Simulation summary

Task: estimate the binary-encounter-Bethe (BEB) theory on Hartree-Fock orbitals with an ωB97M-V threshold result for gaseous P(O)H (name: hydridooxophosphorus) (remark: this method missed its lab check).
Answer: σ_max (total electron-impact ionization) 4.83 Å²

Task: estimate the binary-encounter-Bethe (BEB) theory on G0W0 levels//ωB97X-D3(BJ) result for gaseous AlCl2(Me-amd) (name: dichloro(N,N'-dimethylacetamidinato)aluminium) (remark: this method missed its lab check).
Answer: σ_max (total electron-impact ionization) 24.4 Å²

Q: What does binary-encounter-Bethe (BEB) theory on G0W0 levels//ωB97X-D3(BJ) give for gaseous Sn(O)H (name: hydridooxotin) (remark: this method missed its lab check)?
A: The σ_max (total electron-impact ionization) is 6.30 Å².

Q: What does binary-encounter-Bethe (BEB) theory on G0W0 levels//ωB97X-D3(BJ) give for gaseous Ni(NMe2) (name: (dimethylamido)nickel) (remark: not checked against measurements)?
A: The σ_max (total electron-impact ionization) is 13.9 Å² and the electron energy at which the ionization cross section peaks is 83 eV.